{"compound": "Mo14V14O76Te", "space_group": "P1", "method": "r²SCAN+rVV10", "theoretical density [g/cm3]": 4.10, "decomposition energy (negative if stable) [meV per atom]": 97, "atomisation energy per atom [eV atom⁻¹]": 5.73}
{"compound": "CuReO4", "space_group": "P21/c", "method": "r²SCAN+U+rVV10", "E_f [eV atom⁻¹]": -1.47}
{"compound": "Ta5Nb4Mo3B4C8", "space_group": "Amm2", "method": "r²SCAN", "net spin moment [μB/atom]": 0.00}
{"compound": "CuMg2AlTe4", "space_group": "I-4", "method": "HSE", "calculated lowest direct bandgap [eV]": 2.57, "calculated band-gap energy (incl. SOC) [eV]": 2.34}